Computed values

Ti substituting for In near the a-HfO2/a-In2O3 interface, 3.0 Å deep in a-In2O3, measured from interface 1 | DFT-HSE06 (remark: one site in one model; the glass itself may hold the carrier; this method missed its lab check) | transition level above valence band of amorphous In2O3 (+3/+1) 1.43 eV